[r2SCAN] CdAlCu2Y (I4mm), P = 5 GPa: volume = 17.8 Å³/atom
[r2SCAN] SrCu2O2 (I41/amd), +1% biaxial strain in the (110) plane: volume = 14.8 Å³/atom